Computed values

plumbous oxide (space group Pmn2_1, No. 31) (under biaxial strain of -0.8% in the (010) plane) was studied in PBE0@PBE (remark: doubtful: the step to a band edge, which was taken from another method's bands, may not hold here), where its calculated electronic band gap equals 3.24 eV. In experiments on unstrained PbO (litharge (α, tetragonal), P4/nmm), the band gap is 1.9 eV.
Within HSE06@PBE, Al8P7As (space group R3, No. 146) (using the Ga8P7As cell parameters) is found to have a calculated electronic band gap of 1.62 eV.
Ta2W3Ge5Si5 (space group Cm, No. 8) (-1.2% strain applied along the [010] axis) was studied in PBEsol, where its calculated electronic band gap equals 0.00 eV.
Within GW (G0W0 from PBE), Na3Cu5O4 (space group Cm, No. 8) is found to have a calculated electronic band gap of 1.90 eV.